compound  symmetry  method  remark  ΔHf [eV atom⁻¹]
Ti2Nb2CN3  P4/mmm  r2SCAN+D3(BJ)  -  -1.43
monoclinic ordered Ba1.5Sr0.5SH2  Cm  RPA@r2SCAN  -  -1.35
monoclinic Au3In2Ni4  C2/m  PBEsol  -  -0.07
tetragonal AgBr4Cs5  I4/mmm  TM  doubtful: it includes the strain energy of another functional's geometry  -1.48